| Crystal | Space group | Case | Method | Distance between the Ta-Al neighbours that the load stretches most (at 17.5% shear strain) [Å] |
|---|---|---|---|---|
| Al3Ta | I4/mmm | tI8 D0₂₂, shear loading on (110) toward [1-11], all other stresses relaxed | r²SCAN | 3.159 |